DFT results

Within ωB97M-V//r²SCAN+rVV10, the H2O2/amorphous InGaZnO4 adsorption system with a bare substrate (non-dissociative adsorption, θ = 0.86 nm⁻²) (remark: not checked against measurements; one small patch, and a learned potential made the glass; at best metastable, as a reacted form is lower in r2SCAN+rVV10) is found to have an adsorption energy (negative if bound) of -1.38 eV.

Within rev-vdW-DF2//r²SCAN+rVV10, HfCp(NMe2)3 adsorbed on bare α-quartz SiO2(0001), closed by siloxane bridges (non-dissociative adsorption, θ = 0.70 nm⁻²) (remark: not checked against measurements) is found to have an adsorption energy (negative if bound) of -0.56 eV.